DFT results

compound	space group	system	method	remark	result
WPt3	Pmmn	(100) surface, 6.8 Å film	DFT-PBEsol	-	density of states N(E) averaged over approximately EF ± 0.2 eV 0.741 states/eV per atom
PbPdYb	P-62m	(10-10) surface, slab thickness = 20.3 Å	DFT-HSE06	doubtful	density of states N(E) averaged over approximately EF ± 0.2 eV 0.428 states/eV per atom
MoTa5W6	Immm	(0 0 1) surface, slab thickness = 13.5 Å	DFT-r2SCAN	-	density of states N(E) averaged over approximately EF ± 0.2 eV 0.680 states/eV per atom
PtPd2Au	R-3m	(11-20) surface, 11.1 Å film	DFT-PBEsol	-	density of states N(E) averaged over approximately EF ± 0.2 eV 1.563 states/eV per atom
Co3TaTi2	P4/mmm	(1 0 1) surface, slab thickness = 8.2 Å	DFT-HSE06	-	density of states N(E) averaged over approximately EF ± 0.2 eV 0.465 states/eV per atom
La2SSeTe4	Amm2	2D slab, 2-layer stack	optB88-vdW	-	density of states N(E) averaged over approximately EF ± 0.2 eV 0.179 states/eV per atom
In3SbTe2	Immm	(100) surface, 8.6 Å film	SCAN+rVV10	-	density of states N(E) averaged over approximately EF ± 0.2 eV 0.260 states/eV per atom
Al4CoIr5	P4/mmm	(1 1 0) surface, slab thickness = 4.2 Å	DFT-HSE06	-	density of states N(E) averaged over approximately EF ± 0.2 eV 0.374 states/eV per atom; electron spin polarization in an energy window around EF -5.62 %; maximum spin magnetic moment on a single atom 2.399 Bohr magnetons
CaScSe2	P4/nmm	(1 0 0) surface, slab thickness = 4.0 Å	vdW-DF3-opt2	-	density of states N(E) averaged over approximately EF ± 0.2 eV 0.768 states/eV per atom
CaLaCuGa	-	(110) film, about 10 Å thick, with Mg for the outermost Ca	DFT-HSE06	-	density of states N(E) averaged over approximately EF ± 0.2 eV 0.426 states/eV per atom
Hf4NbN4	I4/m	(001) surface, 9.1 Å film	r²SCAN+rVV10	-	density of states N(E) averaged over approximately EF ± 0.2 eV 0.328 states/eV per atom
AlFeMnMo	F-43m	(1 1 0) surface, slab thickness = 6.1 Å	rev-vdW-DF2	-	density of states N(E) averaged over approximately EF ± 0.2 eV 0.975 states/eV per atom; electron spin polarization in an energy window around EF -12.84 %; maximum spin magnetic moment on a single atom 2.530 Bohr magnetons
GeInLa3	Fmmm	(1 1 0) surface, slab thickness = 11.6 Å	DFT (LDA)	-	density of states N(E) averaged over approximately EF ± 0.2 eV 0.996 states/eV per atom
MgNY3	-	film with its surfaces parallel to the (10-10) planes, ~8 Å thick ({211} of the parent cubic lattice)	DFT-PBEsol	-	density of states N(E) averaged over approximately EF ± 0.2 eV 0.979 states/eV per atom
B19 MoRh	-	(1 0 0) surface, slab thickness = 8.8 Å	DFT-PBEsol	-	density of states N(E) averaged over approximately EF ± 0.2 eV 0.885 states/eV per atom
BaAuZnGa2	I-4m2	(100) surface, 9.2 Å film	N12	-	density of states N(E) averaged over approximately EF ± 0.2 eV 0.576 states/eV per atom